ZrRu3B (space group Pm-3m)
functional: HISS+SOC
bulk modulus B: 280 GPa

HfNbZn6 (space group P4/mmm)
functional: PET-OMat-S (machine-learned potential)
bulk modulus B: 103 GPa

Sc6AlGaSi4 (space group C2/m)
functional: GGA-PBEsol
bulk modulus B: 98 GPa

NaHfS2 (space group R-3m, no. 166)
functional: PET-MAD-S 1.6 (machine-learned potential)
bulk modulus B: 62 GPa

RhIn2 (space group Fm-3m)
functional: BEEF-vdW
bulk modulus B: 83 GPa

Sc3TiGa2Co6 (space group Immm, no. 71)
functional: PET-OMat-S (machine-learned potential)
bulk modulus B: 139 GPa

Ca2Rh3Cd (space group R-3m, no. 166)
functional: PET-OMat-S (machine-learned potential)
bulk modulus B: 97 GPa

CuGaSeTe (space group Cc, no. 9)
functional: PET-OMat-S (machine-learned potential)
bulk modulus B: 53 GPa

MgCd2WO6 (space group R3, no. 146)
functional: GGA-PBEsol
bulk modulus B: 135 GPa

LaNi2Sn (space group R-3m, no. 166)
functional: SevenNet-l3i5 (machine-learned potential)
bulk modulus B: 87 GPa

Cs2AgAuCd2Se4 (space group C2/m, no. 12)
functional: SevenNet-0 (machine-learned potential)
bulk modulus B: 12 GPa

IrCuAl2 (space group P4/mmm, no. 123)
functional: LDA
bulk modulus B: 192 GPa